crystal & space group & theory & remark & maximum zone-center phonon frequency (no LO-TO splitting) [cm⁻¹] \\
\hline
TiWRuAg & #99 & PET-OMat-S (machine-learned potential) & without LO-TO splitting & 254 \\